Calculated properties

tetragonal Al$_{5}$CoNbTi$_{3}$ (No. 99), -2% uniaxial strain along [001] | GGA-PBEsol | calculated VBM–CBM gap: 0.00 eV